Q: What does r²SCAN give for the (101) face of Hg2Cd (I4/mmm) (top layer Hg, then Cd)?
A: The directionally averaged tensile surface stress is 0.4 N/m.

Task: estimate the r²SCAN result for the (100) face of YPtAl (Pnma) (top layer Y, then Al).
Answer: directionally averaged tensile surface stress 1.4 N/m

Task: estimate the r²SCAN result for the (11-20) surface of SrCo2Al9 (P6/mmm) (ending in half a plane of Al over 2 Al and SrCo2Al3).
Answer: directionally averaged tensile surface stress 0.5 N/m

Q: What does r²SCAN give for the (010) face of Mo4O11 (Pnma) (top layer a half layer of O, then Mo4O4)?
A: The directionally averaged tensile surface stress is 0.0 N/m.

Task: estimate the r²SCAN result for the (001) face of C54-titanium disilicide (top layer TiSi2, then TiSi2).
Answer: directionally averaged tensile surface stress 3.1 N/m

Task: estimate the r²SCAN result for the (10-1) face of Ba5SrO6 (C2/m) (top layer Ba5SrO6, then Ba5SrO6).
Answer: directionally averaged tensile surface stress 1.5 N/m

Task: estimate the r²SCAN result for the (010) face of ZnSeO4·H2O (C2/c) (top layer a half layer of Zn, then 2 O).
Answer: directionally averaged tensile surface stress -1.0 N/m

Q: What does r²SCAN give for the (112) face of La3MoN5 (I4/mcm) (top layer a half layer of La4N2, then 2 N)?
A: The directionally averaged tensile surface stress is -0.6 N/m.

Task: estimate the r²SCAN result for the (100) face of Hf2Te (C2/m) (top layer Hf2Te, then Te).
Answer: directionally averaged tensile surface stress -0.2 N/m

Task: estimate the r²SCAN result for the (001) surface of VNi4P16 (C2/c) (ending in half a plane of V over P).
Answer: directionally averaged tensile surface stress 0.6 N/m

Task: estimate the r²SCAN result for the (0001) surface of GaVO2 (R-3m) (ending in half a plane of Ga over O).
Answer: directionally averaged tensile surface stress -1.1 N/m

Q: What does r²SCAN give for the (10-10) surface of SrHgPb (P63mc) (ending in half a plane of Sr over HgPb)?
A: The directionally averaged tensile surface stress is 0.2 N/m.

Q: What does r²SCAN give for the (001) face of IrGe (Pnma) (top layer Ge, then Ir)?
A: The directionally averaged tensile surface stress is -0.7 N/m.

Task: estimate the r²SCAN result for the (100) face of Hf2NbSb (P4/mmm) (top layer a half layer of NbSb, then 2 Hf).
Answer: directionally averaged tensile surface stress 1.5 N/m

Task: estimate the r²SCAN result for the (010) face of K2Ca(SO4)2·H2O (P2_1/m) (top layer K, then 2 O).
Answer: directionally averaged tensile surface stress 0.3 N/m

Q: What does r²SCAN give for the (110) face of Ca2BiVO6 (Cmc2_1) (top layer O, then CaO)?
A: The directionally averaged tensile surface stress is 0.8 N/m.

Task: estimate the r²SCAN result for the (10-11) surface of SnVO2 (R-3m) (ending in half a plane of Sn over O).
Answer: directionally averaged tensile surface stress 1.3 N/m

Task: estimate the r²SCAN result for the (001) surface of NbCoP (Pnma) (ending in Nb over P).
Answer: directionally averaged tensile surface stress 3.4 N/m

Task: estimate the r²SCAN+rVV10 result for the (010) face of Ag2SnTeS2 (Cmc2_1) (top layer 2 Ag, then 2 S).
Answer: directionally averaged tensile surface stress 0.2 N/m

Q: What does r²SCAN give for the (10-10) face of h-tungsten trioxide (P6/mmm) (top layer a half layer of WO, then 2 O)?
A: The directionally averaged tensile surface stress is 1.0 N/m.

Task: estimate the r²SCAN+rVV10 result for the (010) face of In2Se (indium(I) selenide) (Pnnm) (top layer In, then Se).
Answer: directionally averaged tensile surface stress 0.2 N/m

Task: estimate the r²SCAN result for the (10-11) face of Y10In3Sn3 (P-62m) (top layer a half layer of YIn, then Y).
Answer: directionally averaged tensile surface stress 0.3 N/m

Task: estimate the r²SCAN result for the (100) face of anti-rutile dititanium nitride (top layer Ti, then N).
Answer: directionally averaged tensile surface stress 4.5 N/m

Task: estimate the r²SCAN+rVV10 result for the (001) face of La4Bi2S9 (Pnma) (top layer S, then Bi).
Answer: directionally averaged tensile surface stress -0.4 N/m

Q: What does r²SCAN give for the (110) face of SrPtGe (P2_13) (top layer Sr, then SrPtGe)?
A: The directionally averaged tensile surface stress is 0.4 N/m.

Task: estimate the r²SCAN result for the (110) surface of Sc2Ni2In (P4/mbm) (ending in half a plane of In over Sc).
Answer: directionally averaged tensile surface stress 1.3 N/m

Task: estimate the r²SCAN result for the (100) face of LaSnO (P4/nmm) (top layer a half layer of LaSnO, then LaSnO).
Answer: directionally averaged tensile surface stress -0.7 N/m

Q: What does r²SCAN give for the (021) surface of MgPd2PtO6 (Cmmm) (ending in 2 O over O)?
A: The directionally averaged tensile surface stress is 1.9 N/m.

Task: estimate the r²SCAN+rVV10 result for the (100) face of Ca2Cu (Pnma) (top layer a half layer of Ca, then a half layer of Ca and Cu).
Answer: directionally averaged tensile surface stress 0.4 N/m

Task: estimate the r²SCAN result for the (010) face of NbPtB (Cmcm) (top layer Pt, then Nb).
Answer: directionally averaged tensile surface stress 5.5 N/m

Task: estimate the r²SCAN+rVV10 result for the (011) surface of BaTeSe3 (Pnma) (ending in half a plane of Te over Se).
Answer: directionally averaged tensile surface stress 0.6 N/m

Q: What does r²SCAN give for the (100) face of B2 ZrPt (top layer a half layer of Pt, then Zr)?
A: The directionally averaged tensile surface stress is 1.7 N/m.